orthorhombic TiPt₄Al (No. 65), +3% (001) biaxial strain | EAM (force field) (remark: doubtful: it relaxed to a cell whose proportions differ from the given one's by over 8%; without LO-TO splitting) | ω_max(Γ): 296 1/cm